Calculated properties

| formula | space group | case | functional | remark | result | observed |
|---|---|---|---|---|---|---|
| Ta$_{29}$AsN$_{50}$ | Amm2, no. 38 | - | r2SCAN meta-GGA | - | average volume per atom 13 A^3/atom | - |
| (20$\bar{2}$3)-oriented SnHf$_3$N$_2$ surface | P6$_3$/mmc, no. 194 | - | r2SCAN meta-GGA | - | surface energy γ 1.7 J/m^2 | - |
| Y2MgCd3As2Se4 | Cm | - | r2SCAN+rVV10 | - | elastic shear modulus 20 GPa; E 54 GPa | - |
| (11$\bar{2}$0)-oriented Ge$_4$TeSe$_3$ surface | R3m, no. 160 | - | r2SCAN meta-GGA | - | surface energy γ 0.3 J/m^2 | - |
| (30$\bar{3}$1)-oriented SnCu$_3$ surface | P6$_3$/mmc, no. 194 | - | r2SCAN meta-GGA | - | surface energy γ 1.1 J/m^2 | - |
| (0001)-oriented Ag$_2$TeCl$_6$ surface | R$\bar{3}$, no. 148 | - | the study of adsorption in HSE06 (starting from r2SCAN+rVV10's structures) | - | HSE06 adsorption energy of CO -0.02 eV | - |
| (001)-oriented AuCuTi$_2$Si$_2$ surface | Immm, no. 71 | - | r2SCAN meta-GGA | - | surface energy γ 1.6 J/m^2 | - |
| Ta$_2$Sr$_2$K$_2$Cs$_3$O$_8$F$_3$ | C2/m, no. 12 | - | PBE0 | - | average volume per atom 24 A^3/atom | - |
| CuTa16Mo7O48 | P1 | - | r2SCAN+U | - | average volume per atom 12 A^3/atom | - |
| Ba2Y3Ge4 | Pnma | (011) surface | r2SCAN meta-GGA | - | surface energy γ 0.8 J/m^2 | - |
| TaIrSrKO$_6$ | F$\bar{4}$3m, no. 216 | - | r2SCAN meta-GGA | - | net magnetic moment μ 0.1 μB per atom | - |
| AgCu$_2$Na$_2$KP$_2$ | P$\bar{3}$m1, no. 164 | - | r2SCAN meta-GGA | - | ΔH$_f$ -0.4 eV per atom | - |
| Bi$_2$Ca$_6$BaSiO$_6$ | Cmcm, no. 63 | - | r2SCAN meta-GGA | - | elastic shear modulus 32 GPa; E 79 GPa | - |
| (11$\bar{2}$0)-oriented MgSi$_4$C$_4$O surface | R3m, no. 160 | - | r2SCAN+rVV10 | - | surface energy γ 3.0 J/m^2 | - |
| MgAs$_2$ | I4$_1$22, no. 98 | - | G0W0@r2SCAN (with r2SCAN's spin-orbit coupling added) | - | calculated spin-orbit-corrected G0W0 minimum direct gap 1.70 eV; calculated G₀W₀+SOC gap difference E$_g$(direct) − E$_g$(fundamental) 0.00 eV | - |
| Mn5Rh4Au4Sn | Pmmn | (001) surface | r2SCAN meta-GGA | - | H adsorption energy (r2SCAN) -0.10 eV; O adsorption energy (r2SCAN) 1.94 eV; difference in adsorption energies (H minus O) at the r²SCAN level -2.04 eV | - |
| AlNi$_4$Fe | P4/mmm, no. 123 | H in an interstitial position | r2SCAN meta-GGA | in a cell of 24 atoms | E$_{bind}$ (single H interstitial) 0.31 eV; relaxation volume Ω$_{rel}$ of an interstitial hydrogen atom 1.7 Å³ | - |
| Ti3HCl5 | Cm | - | rev-vdW-DF2 | - | density ρ 3.29 g/cm^3 | - |
| (011)-oriented orthorhombic tungsten dioxide surface | - | - | r2SCAN+U | - | surface energy γ 1.7 J/m^2 | - |
| As$_2$SeS$_2$ | P2$_1$/c, no. 14 | - | HSE06 hybrid DFT | - | calculated minimum direct band gap 1.92 eV; calculated band gap including spin-orbit coupling 1.79 eV | As2SeS2 (amorphous): optical gap 1.79 eV (298 K, glass; edge at 15% transmission, 0.178 cm thick (absorption about 8 cm-1), optical transmission) |
| (10$\bar{1}$0)-oriented Ti$_3$Sc$_2$B$_2$C$_4$ surface | P6$_3$/mmc, no. 194 | - | r2SCAN meta-GGA | - | surface energy γ 2.5 J/m^2 | - |
| Ga$_3$Al$_2$O$_{10}$As | C2/m, no. 12 | - | r2SCAN+rVV10 | - | density ρ 4.82 g/cm^3; ΔE vs. competing phases 40 meV per atom; cohesive energy 5.34 eV per atom | - |
| (12$\bar{3}$8)-oriented GaCu$_6$Ge surface | R$\bar{3}$m, no. 166 | - | r2SCAN meta-GGA | - | surface energy γ 1.2 J/m^2 | - |
| Ti13Mo4Pt15N6 | Pm-3m | (110) surface | r2SCAN meta-GGA | - | surface energy γ 2.2 J/m^2 | - |